{"compound": "Y4SiGeS2", "space_group": "I-4m2", "system": "(100) surface, 8.5 Å film", "method": "DFT (PBEsol)", "density of states within about 0.2 eV of the Fermi energy [states/eV per atom]": 0.293}
{"compound": "hexagonal La6 Ru1 Sn2", "space_group": "P-62m", "method": "hybrid DFT (HSE06)", "density of states within about 0.2 eV of the Fermi energy [states/eV per atom]": 0.825}
{"compound": "RuCo2Ni2Al5", "space_group": "Amm2", "system": "(010) surface, 6.0 Å film", "method": "DFT (r2SCAN)", "density of states within about 0.2 eV of the Fermi energy [states/eV per atom]": 0.555, "DOS spin polarization near EF [%]": -18.56, "highest spin moment of any atom [μ_B]": 1.159}
{"compound": "Y5Cu4Ga", "space_group": "P4/mmm", "system": "(110) surface, 4.9 Å film", "method": "DFT (r2SCAN)", "remark": "doubtful", "density of states within about 0.2 eV of the Fermi energy [states/eV per atom]": 1.073}
{"compound": "tetragonal Al1 Au4", "space_group": "I4/m", "system": "(101) slab, 11.6 Å thin film", "method": "DFT (r2SCAN)", "density of states within about 0.2 eV of the Fermi energy [states/eV per atom]": 0.290}
{"compound": "monoclinic Mo5 V2", "space_group": "C2/m", "system": "(100) slab, 9.6 Å thin film", "method": "HISS", "density of states within about 0.2 eV of the Fermi energy [states/eV per atom]": 0.606}
{"compound": "monoclinic S6 Sn1 Ta1 Ti1", "space_group": "Cm", "system": "2D sheet, 2 ML", "method": "r2SCAN+D3(BJ)", "density of states within about 0.2 eV of the Fermi energy [states/eV per atom]": 0.285}
{"compound": "hexagonal Co2 Ir1 Ni1", "space_group": "P-6m2", "method": "r2SCAN+rVV10", "density of states within about 0.2 eV of the Fermi energy [states/eV per atom]": 0.778, "avg. Fermi velocity vF [10⁵ m/s]": 3.712, "DOS spin polarization near EF [%]": -56.50, "highest spin moment of any atom [μ_B]": 2.049}